Computed values

According to GGA-PBEsol, a ZrNbMn$_{2}$(110) slab (Fm$\bar{3}$m) (t$_{film}$ = 8.7 Å) has a magnetic moment of 0.48 μ_B/atom.

According to r²SCAN, magnesium substituting for niobium in NbO (Pm$\bar{3}$m) (on 1 of 12 sublattice sites) has an a of 4.211 Å, an average nearest-neighbor distance at the 4-coordinate dopant site of 2.114 Å and a volume change per atom of -0.465 %.

At the PET-OMat-S (machine-learned potential) level, Sc$_{4}$AgCu (P4/mmm) shows an E$_{f}$ of -0.15 eV per atom.

According to r2SCAN+SOC, a neutral barium-site vacancy in BaCaMgAu$_{2}$ (I$\bar{4}$m2) (25-atom cell, μ$_{i}$ = μ$_{i}$(pure element)) (remark: doubtful: it includes the strain energy of another functional's geometry) has a ΔE$_{f}$ of 2.56 eV.

According to GGA-PBEsol, a Ti$_{5}$Nb(010) slab (Amm2) (t$_{film}$ = 4.9 Å) has a vacuum work function of 3.50 eV.

According to HSE, a slab cut parallel to the (100) plane of RbIn$_{4}$I$_{5}$ (slab thickness ca. 11 Å, Miller indices {310} in the underlying cubic lattice, Li substitution at the outermost In positions) has a calculated smallest direct gap of 2.608 eV.

At the HSE level, Mg2Cd3Te5 (Imm2) shows an a of 4.622 Å, a cell parameter along the b axis of 23.07 Å, a cell length c of 6.506 Å, a crystal density of 4.901 g cm⁻³, an avg. NN distance r$_{NN}$ of 2.811 Å and a minimum interatomic distance of 2.797 Å.

At the GGA-PBEsol level, Sr2GdO4 (Pbam) shows a lowest q = 0 optical phonon frequency ν$_{opt}$ (minus sign if imaginary) of 80.11 cm-1.